Computed values

SiC (F-43m), Nb on Si's site at the C core of the 30° Shockley partial, Burgers vector 1/6⟨112⟩, line along ⟨110⟩, glide plane (111), core structure: glide set, with its core atoms paired along the line, one defect per 12.3 Å of line / r²SCAN / nearest-neighbour distance of Nb in the bulk, charge state +1 2.02 angstrom / Löwdin partial charge of Nb in the bulk for the +1 charge state 1.21 e